Relaxed structures from a DFT study of Ru on Ti's site in SrTiO3 (I4/mcm)

They can include metastable forms and reference structures, such as a clean host or a free molecule. Learned potentials proposed many of the starting structures, and made any amorphous part.

A periodic cell (O78RuSr26Ti25, charge -2), relaxed in HSE06:
130
Lattice="11.0356 -5.5178 0 8.2767 8.2767 3.913 -2.7588 2.759 11.7386" pbc="T T T"
Ru 0.004 -0.002 0.002
Sr 11.024 -2.777 1.944
Sr 2.735 0.001 1.936
Sr 5.5 2.758 1.943
O 8.284 -2.763 1.966
O 5.515 0.045 1.979
Sr 8.25 -0.02 1.951
O 11.043 0.042 1.97
O 2.777 2.738 1.975
Ti 8.238 -2.767 3.936
O 4.257 -1.476 3.912
O 9.775 -1.471 3.891
O 7 -1.283 3.901
O 12.518 -1.296 3.894
Ti 5.479 -0.008 3.899
Ti 10.991 -0.001 3.89
O 4.052 1.275 3.949
O 15.075 1.268 3.949
O 6.824 1.466 3.947
O 12.332 1.475 3.935
Ti 2.754 2.79 3.88
Ti 8.236 2.764 3.878
Ti 13.752 2.769 3.887
O 4.227 4.019 3.914
O 9.768 4.02 3.917
O 15.259 4.057 3.905
O 7 4.198 3.905
O 12.529 4.212 3.907
Ti 10.975 5.523 3.884
Ti 5.518 5.574 3.889
O 9.631 6.747 3.94
O 6.756 6.916 3.94
O 9.573 -4.23 3.957
O 9.574 1.267 3.962
O 1.304 1.468 3.962
O 8.287 -2.715 5.85
Sr 13.773 -0.001 5.846
Sr 5.491 2.76 5.846
Sr 11.01 2.752 5.848
Sr 8.248 5.536 5.844
Sr 11.012 -2.758 5.85
Sr 2.734 0.005 5.855
O 5.529 -0.007 5.88
Sr 8.237 -0.016 5.863
O 11.072 -0.027 5.876
O 2.763 2.798 5.898
O 8.288 2.795 5.896
O 13.818 2.782 5.884
Sr 16.548 2.773 5.851
O 5.523 5.463 5.901
O 11.07 5.477 5.901
Sr 13.786 5.508 5.854
O 8.282 8.295 5.956
O 6.812 -1.453 7.832
O 9.589 -1.265 7.827
Ti 5.475 -0.015 7.824
Ti 10.992 -0.009 7.806
O 1.499 1.295 7.836
O 7.024 1.295 7.829
O 12.545 1.289 7.803
O 4.25 1.489 7.805
O 9.78 1.48 7.807
O 15.3 1.472 7.814
Ti 8.232 2.747 7.795
Ti 13.748 2.747 7.804
Ti 2.731 2.756 7.797
O 15.104 4.234 7.841
Ti 5.491 5.534 7.793
Ti 10.995 5.516 7.794
O 7.002 6.786 7.841
O 9.782 6.974 7.832
Ti 8.261 8.292 7.775
Ti 8.24 -2.776 7.872
O 1.301 4.047 7.869
O 6.829 4.04 7.873
O 12.352 4.034 7.866
O 4.062 4.236 7.88
O 9.593 4.237 7.862
O 8.284 -2.782 9.698
Sr 2.742 -0.01 9.779
Sr 8.259 -0.029 9.787
O 5.51 0.059 9.776
O 11.053 0.055 9.774
Sr -0.024 2.74 9.777
O 2.772 2.743 9.808
Sr 5.49 2.744 9.767
O 8.308 2.74 9.802
Sr 11.01 2.744 9.77
O 13.82 2.722 9.786
Sr 2.736 5.506 9.77
Sr 8.254 5.516 9.761
O 11.068 5.54 9.807
Sr 13.781 5.509 9.779
O 5.526 5.55 9.814
O 8.304 8.236 9.818
Sr 5.499 8.275 9.773
O 9.801 -1.403 11.714
O 6.928 -1.231 11.718
Ti 11.014 -0.051 11.712
Ti 5.537 -0.049 11.744
Ti 2.747 2.715 11.718
Ti 8.252 2.731 11.713
Ti 13.756 2.743 11.719
O 15.285 4.046 11.7
O 4.258 4.062 11.748
O 9.779 4.065 11.738
O 12.543 4.243 11.733
O 1.495 4.253 11.727
O 7.018 4.258 11.728
Ti 5.493 5.493 11.704
Ti 10.998 5.5 11.708
Ti 8.241 8.273 11.703
O 7.024 9.753 11.707
O 4.043 1.319 11.777
O 9.575 1.322 11.779
O 1.312 1.478 11.777
O 6.814 1.51 11.759
O 12.344 1.497 11.751
O 4.073 6.813 11.784
O 9.598 6.803 11.771
O 6.826 7.006 11.787
O 12.345 7.008 11.769
Sr 11.019 2.756 13.682
O 13.793 2.77 13.696
O 5.544 5.489 13.724
Sr 8.255 5.518 13.675
O 11.069 5.491 13.711
Sr 13.793 5.518 13.703
Sr 5.487 8.29 13.688
O 8.308 8.294 13.707

A periodic cell (O78RuSr26Ti25, charge -1, net moment 1 μB), relaxed in HSE06:
130
Lattice="11.0356 -5.5178 0 8.2767 8.2767 3.913 -2.7588 2.759 11.7386" pbc="T T T"
Sr 11.037 -2.737 1.931
Sr 2.77 0.037 1.924
Sr 8.282 0.02 1.933
Sr 5.511 2.788 1.918
O 8.194 -2.769 1.978
O 5.57 -0.019 1.987
O 11.097 -0.03 1.983
O 2.696 2.752 1.994
O 9.58 -4.233 3.894
Ti 8.288 -2.711 3.921
O 4.201 -1.484 3.89
O 9.723 -1.477 3.88
Ti 5.528 0.055 3.884
Ti 11.038 0.053 3.873
O 4.06 1.282 3.884
O 9.58 1.278 3.885
O 15.098 1.275 3.879
Ti 2.758 2.805 3.872
Ti 8.283 2.811 3.865
Ti 13.8 2.81 3.869
O 4.212 4.041 3.893
O 9.722 4.034 3.889
O 15.23 4.04 3.886
Ti 5.512 5.562 3.871
Ti 11.044 5.567 3.867
O 9.608 6.778 3.868
Ru 8.277 8.273 3.918
O 6.959 -1.329 3.98
O 12.487 -1.334 3.983
O 1.313 1.434 4.012
O 6.817 1.425 3.985
O 12.334 1.424 3.972
O 6.973 4.185 3.993
O 12.483 4.178 3.991
O 6.794 6.927 3.97
Sr 2.77 0.043 5.846
Sr 13.789 0.035 5.842
Sr 5.521 2.79 5.845
Sr 11.04 2.788 5.842
Sr 8.281 5.551 5.846
Sr 13.816 5.556 5.847
O 8.331 -2.78 5.862
Sr 11.021 -2.719 5.856
O 5.432 -0.008 5.889
Sr 8.279 0.019 5.859
O 10.975 -0.012 5.884
O 8.341 2.735 5.9
O 13.865 2.722 5.891
O 2.834 2.753 5.905
Sr 16.554 2.807 5.855
O 5.44 5.492 5.906
O 10.959 5.489 5.905
O 8.354 8.268 5.956
O 6.814 -1.462 7.764
Ti 11.033 0.042 7.788
Ti 5.532 0.05 7.803
O 1.445 1.28 7.798
O 6.96 1.282 7.803
O 12.486 1.279 7.785
Ti 2.769 2.814 7.785
Ti 8.283 2.812 7.783
Ti 13.788 2.807 7.785
O 1.307 4.039 7.8
O 6.826 4.036 7.799
O 12.342 4.031 7.791
Ti 5.522 5.573 7.784
Ti 11.047 5.572 7.782
O 6.963 6.791 7.809
Ti 8.285 8.325 7.783
Ti 8.264 -2.718 7.859
O 9.592 -1.326 7.853
O 4.198 1.427 7.889
O 9.726 1.423 7.892
O 15.25 1.419 7.903
O 4.062 4.181 7.915
O 9.576 4.178 7.899
O 15.093 4.175 7.879
O 9.734 6.933 7.916
O 8.205 -2.763 9.704
Sr 2.781 0.038 9.759
O 5.559 -0.011 9.789
Sr 8.281 0.008 9.776
O 11.11 -0.007 9.789
O 2.677 2.735 9.814
O 8.206 2.735 9.812
O 13.715 2.732 9.8
Sr -0.006 2.792 9.762
Sr 5.526 2.779 9.763
Sr 11.038 2.777 9.76
O 5.59 5.487 9.817
O 11.111 5.473 9.813
Sr 2.751 5.552 9.761
Sr 8.284 5.553 9.756
Sr 13.811 5.551 9.765
O 8.206 8.241 9.816
Sr 5.518 8.326 9.764
O 9.758 -1.432 11.698
Ti 5.557 0.023 11.73
Ti 11.02 0.003 11.694
O 4.055 1.293 11.711
O 9.585 1.292 11.713
Ti 2.788 2.789 11.698
Ti 8.29 2.803 11.697
Ti 13.78 2.792 11.699
O 4.201 4.041 11.718
O 9.718 4.041 11.719
O 15.231 4.037 11.685
Ti 5.528 5.568 11.691
Ti 11.043 5.571 11.691
O 4.076 6.8 11.708
O 9.592 6.791 11.7
Ti 8.288 8.331 11.694
O 6.93 -1.291 11.794
O 1.299 1.418 11.815
O 6.815 1.432 11.802
O 12.346 1.422 11.797
O 1.447 4.185 11.807
O 6.967 4.182 11.817
O 12.485 4.177 11.82
O 6.823 6.934 11.821
O 12.338 6.935 11.803
O 6.973 9.69 11.784
O 13.86 2.719 13.713
Sr 11.037 2.781 13.656
O 5.44 5.497 13.73
O 10.964 5.499 13.723
Sr 8.285 5.552 13.659
Sr 13.807 5.555 13.678
O 8.359 8.239 13.715
Sr 5.511 8.315 13.661

A periodic cell (O78RuSr26Ti25, net moment 2 μB), relaxed in HSE06:
130
Lattice="11.0356 -5.5178 0 8.2767 8.2767 3.913 -2.7588 2.759 11.7386" pbc="T T T"
O 8.289 -2.656 1.928
O 5.53 -0.06 1.908
O 11.053 -0.063 1.906
O 2.786 2.84 1.904
Sr 11.002 -2.764 1.965
Sr 2.729 -0.003 1.969
Sr 8.239 0 1.973
Sr 5.492 2.754 1.97
O 4.114 1.342 3.817
O 9.633 1.333 3.824
O 15.162 1.342 3.825
O 12.397 1.445 3.809
O 1.36 1.451 3.822
O 6.874 1.455 3.809
O 9.644 6.825 3.845
O 6.884 6.991 3.812
O 9.621 -4.173 3.858
Ti 8.222 -2.76 3.932
O 4.225 -1.418 3.927
O 9.742 -1.42 3.932
O 6.978 -1.307 3.931
O 12.504 -1.314 3.912
Ti 5.465 0 3.949
Ti 10.983 -0.002 3.948
Ti 2.697 2.749 3.947
Ti 8.228 2.761 3.945
Ti 13.746 2.756 3.945
O 4.233 4.108 3.926
O 9.747 4.09 3.925
O 15.245 4.109 3.929
O 6.992 4.216 3.909
O 12.495 4.197 3.914
Ti 5.46 5.501 3.946
Ti 10.994 5.507 3.937
O 8.279 -2.814 5.836
O 5.543 0.096 5.818
O 11.073 0.084 5.819
O 2.78 2.703 5.817
O 8.294 2.7 5.817
O 13.81 2.695 5.821
O 5.565 5.604 5.816
O 11.087 5.585 5.831
Sr 10.996 -2.766 5.876
Sr 2.712 0 5.883
Sr 8.238 0.008 5.881
Sr 13.753 0.001 5.889
Sr 5.481 2.759 5.891
Sr 11 2.765 5.885
Sr 16.536 2.762 5.869
Sr 8.245 5.529 5.877
Sr 13.763 5.516 5.881
O 8.279 8.218 5.883
O 6.863 -1.422 7.73
O 9.625 -1.317 7.718
O 1.35 4.088 7.736
O 6.876 4.092 7.737
O 12.398 4.083 7.749
O 4.114 4.208 7.718
O 9.636 4.201 7.725
O 15.148 4.206 7.732
Ti 8.232 -2.735 7.833
O 1.466 1.338 7.84
O 6.984 1.338 7.836
O 12.501 1.329 7.844
O 4.22 1.447 7.823
O 9.743 1.437 7.826
O 15.263 1.441 7.821
Ti 10.98 5.521 7.849
O 9.748 6.952 7.845
Ti 8.218 8.27 7.821
Ti 5.46 0.004 7.857
Ti 10.985 0.007 7.859
Ti 2.706 2.759 7.858
Ti 8.22 2.765 7.86
Ti 13.742 2.76 7.86
Ti 5.461 5.521 7.858
O 6.979 6.852 7.857
O 8.301 -2.666 9.711
O 11.037 -0.077 9.733
O 5.52 -0.046 9.729
O 2.79 2.847 9.73
O 8.312 2.838 9.731
O 13.83 2.826 9.736
O 11.063 5.447 9.737
O 5.526 5.45 9.733
O 8.317 8.356 9.738
Sr 2.725 0 9.801
Sr 8.243 0.018 9.799
Sr -0.015 2.76 9.79
Sr 5.476 2.758 9.804
Sr 11 2.775 9.795
Sr 2.731 5.521 9.802
Sr 8.238 5.529 9.795
Sr 13.755 5.526 9.79
Sr 5.492 8.282 9.786
O 9.624 1.321 11.647
O 1.356 1.442 11.636
O 12.375 1.429 11.639
O 6.865 1.459 11.641
O 9.635 6.842 11.65
O 6.87 6.965 11.635
O 12.393 6.963 11.637
Ru 8.277 -2.748 11.72
O 4.108 1.345 11.653
O 1.442 4.192 11.739
O 6.984 4.205 11.739
O 12.505 4.189 11.742
O 4.11 6.848 11.655
Ti 8.218 8.284 11.749
O 6.98 9.716 11.736
O 9.71 -1.442 11.765
O 6.939 -1.273 11.76
Ti 5.487 -0.016 11.772
Ti 11.033 0.044 11.773
Ti 2.718 2.743 11.773
Ti 8.222 2.762 11.774
Ti 13.771 2.791 11.773
O 4.215 4.104 11.756
O 9.746 4.09 11.752
O 15.252 4.088 11.752
Ti 5.465 5.519 11.772
Ti 10.977 5.523 11.765
O 13.816 2.698 13.645
O 5.555 5.603 13.644
O 11.077 5.597 13.645
O 8.297 8.211 13.642
Sr 10.999 2.776 13.715
Sr 8.242 5.523 13.709
Sr 13.759 5.532 13.71
Sr 5.496 8.278 13.702

A periodic cell (O78RuSr26Ti25, charge +1, net moment 3 μB), relaxed in HSE06:
130
Lattice="11.0356 -5.5178 0 8.2767 8.2767 3.913 -2.7588 2.759 11.7386" pbc="T T T"
O 8.319 -2.688 1.928
O 5.554 -0.059 1.915
O 11.066 -0.055 1.917
O 2.805 2.832 1.912
Sr 11.013 -2.752 1.977
Sr 2.745 -0.001 1.985
Sr 8.248 0.009 1.984
Sr 5.503 2.757 1.985
O 9.661 -4.17 3.838
O 4.143 1.349 3.835
O 9.656 1.348 3.84
O 1.38 1.43 3.815
O 6.899 1.436 3.831
O 12.415 1.441 3.832
O 15.168 1.353 3.836
O 9.625 6.873 3.832
O 6.897 6.977 3.814
Ti 8.232 -2.763 3.915
O 4.222 -1.407 3.923
O 9.74 -1.41 3.937
O 6.986 -1.335 3.929
O 12.502 -1.329 3.918
O 4.227 4.116 3.932
O 9.738 4.115 3.924
O 15.261 4.109 3.926
O 6.98 4.201 3.912
O 12.486 4.206 3.923
Ti 5.473 -0.001 3.955
Ti 10.995 -0.009 3.96
Ti 2.706 2.744 3.956
Ti 13.784 2.723 3.96
Ti 8.244 2.75 3.958
Ti 5.478 5.479 3.959
Ti 11.047 5.468 3.963
O 5.56 0.067 5.832
O 11.079 0.067 5.831
O 2.788 2.697 5.824
O 8.308 2.71 5.826
O 13.825 2.712 5.827
O 5.568 5.596 5.821
O 11.072 5.597 5.825
O 8.299 8.209 5.805
O 8.307 -2.823 5.856
Sr 11.013 -2.754 5.894
Sr 2.735 -0.004 5.903
Sr 8.251 0.008 5.886
Sr 13.767 -0.008 5.905
Sr 11.015 2.747 5.903
Sr 5.493 2.75 5.903
Sr 16.544 2.755 5.886
Sr 8.262 5.512 5.894
Sr 13.77 5.514 5.901
O 9.653 -1.337 7.748
O 6.9 4.103 7.749
O 12.419 4.106 7.75
O 4.142 4.186 7.733
O 9.661 4.188 7.743
Ti 8.24 -2.749 7.795
O 6.902 -1.425 7.757
O 1.461 1.346 7.838
O 6.982 1.345 7.835
O 12.495 1.347 7.842
O 4.223 1.419 7.836
O 9.739 1.42 7.832
O 15.255 1.425 7.825
O 1.381 4.099 7.752
O 15.181 4.191 7.75
O 6.981 6.87 7.838
O 9.737 6.949 7.828
Ti 5.471 0.003 7.863
Ti 10.991 0.004 7.873
Ti 2.713 2.759 7.87
Ti 8.23 2.762 7.87
Ti 13.751 2.757 7.872
Ti 5.473 5.517 7.866
Ti 10.988 5.518 7.871
Ti 8.233 8.272 7.892
O 11.059 -0.069 9.745
O 2.804 2.826 9.742
O 8.318 2.824 9.741
O 13.837 2.826 9.743
O 5.545 5.463 9.737
O 11.067 5.467 9.74
O 8.316 8.353 9.735
O 8.317 -2.677 9.77
O 5.558 -0.059 9.75
Sr 2.733 0 9.801
Sr 8.254 0.019 9.794
Sr -0.01 2.762 9.794
Sr 5.489 2.769 9.805
Sr 11.007 2.775 9.805
Sr 2.739 5.524 9.804
Sr 8.245 5.515 9.813
Sr 13.759 5.525 9.795
Sr 5.488 8.269 9.8
O 6.894 6.95 11.65
O 4.139 1.33 11.665
O 9.651 1.33 11.663
O 1.369 1.439 11.651
O 6.896 1.426 11.66
O 12.397 1.419 11.65
Ru -2.748 2.763 11.728
O 4.222 4.101 11.75
O 1.459 4.182 11.746
O 6.98 4.182 11.743
O 12.497 4.179 11.744
O 4.129 6.855 11.665
O 9.654 6.862 11.661
O 12.42 6.945 11.66
O 9.728 -1.436 11.766
O 6.999 -1.339 11.758
Ti 5.453 0.021 11.762
Ti 11.03 0.056 11.782
Ti 2.701 2.773 11.781
Ti 8.225 2.763 11.783
Ti 13.77 2.785 11.786
O 9.741 4.102 11.751
O 15.254 4.099 11.766
Ti 5.469 5.52 11.782
Ti 10.986 5.521 11.785
Ti 8.229 8.277 11.795
O 6.977 9.702 11.758
O 13.817 2.702 13.653
Sr 11.007 2.769 13.726
Sr 8.252 5.506 13.723
Sr 13.771 5.525 13.709
O 5.56 5.588 13.652
O 11.071 5.594 13.655
O 8.302 8.224 13.656
Sr 5.504 8.268 13.713

A periodic cell (O78RuSr26Ti25, charge +2, net moment 2 μB), relaxed in HSE06:
130
Lattice="11.0356 -5.5178 0 8.2767 8.2767 3.913 -2.7588 2.759 11.7386" pbc="T T T"
Ru 0.02 0.001 0.008
O 8.327 -2.722 1.938
O 5.547 -0.036 1.926
O 11.067 -0.038 1.932
O 2.793 2.793 1.926
Sr 11.026 -2.737 2.011
Sr 2.763 -0.007 2.017
Sr 8.259 0.017 2.008
Sr 5.523 2.749 2.001
O 6.942 7.013 3.845
O 9.667 -4.165 3.874
Ti 8.246 -2.763 3.939
O 4.22 -1.404 3.924
O 9.736 -1.4 3.936
O 6.984 -1.337 3.92
O 12.499 -1.334 3.918
O 1.383 1.421 3.853
O 4.146 1.351 3.865
O 6.903 1.447 3.864
O 9.669 1.37 3.871
O 12.435 1.435 3.862
O 15.196 1.36 3.861
O 4.229 4.111 3.93
O 9.734 4.143 3.916
O 15.3 4.088 3.923
O 6.991 4.23 3.909
O 12.502 4.213 3.929
O 9.583 6.916 3.862
Ti 5.482 -0.005 3.975
Ti 11.017 -0.017 3.98
Ti 2.709 2.722 3.973
Ti 8.269 2.742 3.975
Ti 13.824 2.698 3.978
Ti 5.479 5.435 3.973
Ti 11.105 5.437 3.977
O 5.561 0.042 5.846
O 11.082 0.046 5.845
O 2.791 2.714 5.839
O 8.314 2.738 5.84
O 13.833 2.726 5.841
O 5.576 5.581 5.832
O 11.066 5.582 5.838
O 8.298 8.223 5.826
O 8.306 -2.802 5.866
Sr 11.022 -2.759 5.911
Sr 2.741 -0.012 5.923
Sr 8.263 0.009 5.9
Sr 13.774 -0.018 5.929
Sr 5.504 2.734 5.928
Sr 11.03 2.739 5.925
Sr 16.539 2.754 5.931
Sr 8.277 5.492 5.929
Sr 13.784 5.514 5.936
Ti 8.268 -2.724 7.815
O 6.905 -1.428 7.782
O 9.656 -1.354 7.77
O 1.456 1.343 7.837
O 6.978 1.345 7.83
O 12.486 1.343 7.845
O 4.22 1.406 7.843
O 9.733 1.405 7.833
O 15.248 1.414 7.83
O 1.385 4.096 7.783
O 6.907 4.104 7.781
O 12.425 4.106 7.775
O 4.149 4.174 7.761
O 9.669 4.176 7.778
O 15.184 4.182 7.785
O 6.974 6.871 7.844
O 9.732 6.94 7.833
Ti 5.481 0.004 7.882
Ti 11.011 0.017 7.892
Ti 2.721 2.757 7.885
Ti 8.238 2.762 7.888
Ti 13.762 2.762 7.894
Ti 5.479 5.515 7.882
Ti 10.994 5.518 7.888
Ti 8.236 8.262 7.915
O 8.314 -2.705 9.772
O 11.048 -0.065 9.763
Sr 2.742 -0.002 9.799
O 5.57 -0.05 9.769
Sr 8.267 0.037 9.789
Sr 0.01 2.764 9.787
O 2.801 2.798 9.757
Sr 5.495 2.776 9.815
O 8.317 2.792 9.757
Sr 11.017 2.789 9.816
O 13.829 2.795 9.76
Sr 2.758 5.529 9.813
O 5.544 5.474 9.753
Sr 8.249 5.511 9.832
O 11.071 5.483 9.758
Sr 13.769 5.532 9.812
Sr 5.501 8.272 9.817
O 8.316 8.321 9.754
O 4.119 1.316 11.697
O 9.633 1.292 11.694
O 6.895 1.396 11.691
O 12.386 1.411 11.688
O 1.335 1.45 11.679
O 4.203 4.096 11.749
O 1.432 4.171 11.743
O 6.966 4.157 11.744
O 12.493 4.168 11.749
O 4.125 6.848 11.696
O 6.895 6.934 11.686
O 9.654 6.854 11.697
O 12.425 6.933 11.695
O 9.684 -1.489 11.763
O 7.048 -1.383 11.757
Ti 5.436 0.053 11.781
Ti 11.077 0.099 11.796
Ti 2.696 2.788 11.796
Ti 8.231 2.763 11.8
Ti 13.811 2.82 11.805
O 9.737 4.086 11.752
O 15.245 4.091 11.756
Ti 5.473 5.52 11.796
Ti 10.992 5.52 11.801
Ti 8.235 8.277 11.81
O 6.968 9.686 11.751
O 13.829 2.728 13.672
Sr 11.017 2.774 13.74
Sr 8.263 5.496 13.732
Sr 13.768 5.535 13.698
O 5.556 5.562 13.665
O 11.071 5.569 13.672
Sr 5.527 8.251 13.707
O 8.298 8.252 13.675

A periodic cell (O78RuSr26Ti25, charge +2, net moment 2 μB), relaxed in HSE06:
130
Lattice="11.0356 -5.5178 0 8.2767 8.2767 3.913 -2.7588 2.759 11.7386" pbc="T T T"
O 8.337 -2.708 1.913
O 5.566 -0.045 1.908
O 11.074 -0.042 1.91
O 2.815 2.825 1.907
Sr 11.038 -2.725 1.974
Sr 2.776 0.005 1.983
Sr 8.257 0.019 1.969
Sr 5.512 2.756 1.975
O 9.685 -4.167 3.797
Ti 8.245 -2.767 3.846
O 1.391 1.423 3.806
O 4.159 1.351 3.84
O 6.912 1.431 3.841
O 9.665 1.359 3.84
O 12.419 1.445 3.838
O 15.164 1.353 3.833
O 9.58 6.917 3.817
O 6.889 6.983 3.815
O 4.224 -1.396 3.901
O 9.742 -1.404 3.923
O 6.994 -1.347 3.907
O 12.502 -1.334 3.906
Ti 5.483 -0.005 3.934
Ti 2.718 2.74 3.945
Ti 8.261 2.74 3.946
Ti 13.816 2.692 3.947
O 4.228 4.117 3.918
O 9.734 4.134 3.9
O 15.281 4.104 3.909
O 6.976 4.2 3.895
O 12.49 4.218 3.919
Ti 11.093 5.432 3.948
Ti 5.497 5.458 3.947
Ti 11.008 -0.013 3.951
O 8.316 8.212 5.738
O 5.572 0.041 5.833
O 11.08 0.054 5.825
O 2.797 2.701 5.818
O 8.318 2.729 5.818
O 13.836 2.727 5.818
O 5.567 5.585 5.812
O 11.045 5.616 5.806
O 8.329 -2.826 5.852
Sr 11.034 -2.746 5.881
Sr 2.748 -0.008 5.896
Sr 8.263 0.011 5.864
Sr 13.779 -0.017 5.898
Sr 5.503 2.742 5.892
Sr 11.027 2.733 5.897
Sr 16.532 2.736 5.882
Sr 8.27 5.481 5.893
Sr 13.774 5.511 5.892
Ti 8.255 -2.766 7.711
O 6.913 4.112 7.748
O 12.426 4.126 7.736
O 4.159 4.175 7.739
O 9.672 4.188 7.747
O 15.199 4.186 7.75
O 6.926 -1.425 7.777
O 9.665 -1.345 7.765
Ti 5.483 -0.007 7.833
O 1.458 1.356 7.82
O 4.229 1.403 7.837
O 6.983 1.352 7.817
O 9.736 1.415 7.818
O 12.491 1.362 7.823
O 15.249 1.419 7.811
O 1.397 4.108 7.751
O 6.982 6.884 7.807
O 9.726 6.96 7.803
Ti 10.997 0.001 7.863
Ti 2.72 2.757 7.859
Ti 8.237 2.757 7.858
Ti 13.756 2.752 7.857
Ti 5.483 5.513 7.852
Ti 10.993 5.515 7.859
Ti 8.245 8.269 7.916
O 11.071 -0.053 9.738
O 2.803 2.813 9.736
O 8.32 2.81 9.734
O 13.84 2.827 9.732
O 5.56 5.483 9.727
O 11.068 5.497 9.728
O 8.299 8.359 9.736
O 8.316 -2.676 9.832
O 5.594 -0.067 9.761
Sr 2.738 -0.004 9.769
Sr 8.272 0.034 9.76
Sr 0.01 2.775 9.77
Sr 5.497 2.778 9.779
Sr 11.014 2.773 9.794
Sr 2.744 5.528 9.788
Sr 8.251 5.504 9.808
Sr 13.758 5.52 9.77
Sr 5.483 8.251 9.781
O 12.406 1.423 11.648
Ti 5.431 0.043 11.714
O 4.137 1.324 11.657
O 9.661 1.337 11.665
O 6.906 1.413 11.665
O 1.356 1.454 11.656
Ru -2.741 2.76 11.711
O 4.228 4.099 11.725
O 9.737 4.114 11.73
O 1.472 4.19 11.734
O 6.979 4.176 11.727
O 12.492 4.181 11.725
O 4.136 6.86 11.661
O 9.659 6.88 11.668
O 12.435 6.941 11.67
O 6.904 6.952 11.661
O 7.052 -1.376 11.753
O 9.746 -1.431 11.756
Ti 11.03 0.057 11.771
Ti 2.693 2.787 11.763
Ti 8.226 2.758 11.769
Ti 13.769 2.778 11.773
O 15.258 4.108 11.762
Ti 5.471 5.513 11.768
Ti 10.99 5.513 11.776
Ti 8.234 8.271 11.8
O 6.969 9.71 11.786
O 13.817 2.715 13.643
O 5.557 5.573 13.642
O 11.068 5.589 13.649
Sr 11.016 2.76 13.712
Sr 8.258 5.489 13.707
Sr 13.768 5.509 13.672
Sr 5.5 8.246 13.687
O 8.303 8.253 13.663

A periodic cell (O78RuSr26Ti25, net moment 2 μB), relaxed in HSE06:
130
Lattice="11.0356 -5.5178 0 8.2767 8.2767 3.913 -2.7588 2.759 11.7386" pbc="T T T"
O 8.333 -2.683 1.905
O 5.556 -0.071 1.904
O 11.072 -0.071 1.903
O 2.817 2.855 1.914
Sr 11.025 -2.764 1.97
Sr 2.739 0.001 1.976
Sr 8.257 0.003 1.976
Sr 5.502 2.767 1.982
O 9.652 -4.177 3.839
O 4.138 1.334 3.818
O 9.65 1.339 3.817
O 15.142 1.333 3.822
O 1.384 1.45 3.837
O 6.897 1.439 3.81
O 12.4 1.46 3.804
O 6.837 6.93 3.828
O 9.612 6.868 3.828
Ti 8.24 -2.765 3.935
O 4.238 -1.42 3.923
O 9.756 -1.417 3.924
O 6.997 -1.325 3.914
O 12.516 -1.313 3.919
Ti 5.481 -0.003 3.945
Ti 11.006 -0.008 3.947
Ti 8.25 2.745 3.943
Ti 13.79 2.721 3.943
Ti 2.74 2.77 3.941
O 4.238 4.098 3.933
O 9.751 4.108 3.921
O 15.28 4.092 3.921
O 6.988 4.193 3.914
O 12.501 4.223 3.916
Ti 5.525 5.522 3.948
Ti 11.052 5.472 3.936
O 8.306 -2.823 5.823
O 5.568 0.082 5.818
O 11.087 0.085 5.813
O 2.809 2.7 5.827
O 8.315 2.695 5.815
O 13.828 2.702 5.809
O 5.548 5.581 5.834
O 11.076 5.61 5.815
Sr 11.024 -2.77 5.872
Sr 2.728 0.007 5.879
Sr 8.256 -0.001 5.881
Sr 13.793 -0.011 5.887
Sr 11.022 2.749 5.888
Sr 5.499 2.768 5.885
Sr 16.566 2.758 5.871
Sr 8.268 5.527 5.875
Sr 13.778 5.514 5.891
O 8.304 8.202 5.883
O 6.894 -1.429 7.726
O 9.654 -1.319 7.715
O 1.377 4.09 7.733
O 6.897 4.09 7.736
O 12.415 4.095 7.727
O 4.135 4.193 7.747
O 9.657 4.197 7.72
O 15.175 4.199 7.721
Ti 8.241 -2.758 7.832
O 1.479 1.34 7.839
O 7.001 1.335 7.836
O 12.516 1.339 7.825
O 4.241 1.431 7.839
O 9.757 1.433 7.827
O 15.271 1.435 7.825
O 9.757 6.95 7.845
Ti 8.248 8.277 7.818
Ti 5.479 -0.001 7.853
Ti 10.998 -0.002 7.856
Ti 2.727 2.764 7.854
Ti 8.24 2.761 7.857
Ti 13.759 2.755 7.857
Ti 5.488 5.526 7.854
Ti 10.998 5.515 7.856
O 6.986 6.848 7.865
O 8.309 -2.682 9.71
O 5.567 -0.077 9.734
O 11.077 -0.068 9.725
O 2.803 2.834 9.738
O 8.33 2.837 9.729
O 13.837 2.833 9.723
O 5.549 5.447 9.741
O 11.076 5.446 9.732
O 8.326 8.353 9.743
Sr 2.735 0.002 9.783
Sr 8.259 0.013 9.788
Sr -0.007 2.753 9.779
Sr 5.495 2.77 9.791
Sr 11.016 2.763 9.796
Sr 2.743 5.524 9.791
Sr 8.255 5.53 9.793
Sr 13.771 5.518 9.795
Sr 5.508 8.273 9.785
O 4.132 1.315 11.647
O 9.653 1.33 11.643
O 6.895 1.434 11.632
O 12.402 1.439 11.626
O 1.357 1.458 11.639
O 4.128 6.842 11.648
O 6.891 6.958 11.644
O 12.414 6.959 11.635
Ru -2.739 2.763 11.718
O 15.268 4.084 11.735
O 1.49 4.204 11.747
O 7 4.192 11.742
O 12.516 4.195 11.743
O 9.653 6.85 11.655
Ti 8.237 8.28 11.744
O 6.993 9.716 11.738
O 9.781 -1.409 11.769
O 7.014 -1.338 11.753
Ti 5.465 0.015 11.762
Ti 11.01 0.019 11.77
Ti 2.71 2.774 11.77
Ti 8.237 2.761 11.771
Ti 13.764 2.767 11.771
O 4.245 4.083 11.753
O 9.758 4.095 11.752
Ti 5.476 5.516 11.766
Ti 10.998 5.517 11.771
O 13.815 2.683 13.637
O 5.565 5.599 13.644
O 11.086 5.607 13.644
O 8.302 8.23 13.649
Sr 11.025 2.757 13.713
Sr 8.257 5.517 13.701
Sr 13.785 5.517 13.709
Sr 5.509 8.271 13.702
